First-principles data

t-Hf0.5Zr0.5O2 (112) slab in vacuum (P42/nmc, 8 cation layers), Miller indices referred to a 3.6 × 3.6 × 5.2 Å cell, alternating Hf and Zr planes, 1 NH3 adsorbed per 37 Å² cell on each surface by r²SCAN+rVV10 (remark: not checked against measurements; it may have no barrier to the lower form; sensitive to the arrangement of H; only metastable) -> relaxation of the metal-layer spacing d_7,8 compared with the bulk crystal (first layer on the side with the higher vacuum energy level) -8.3 %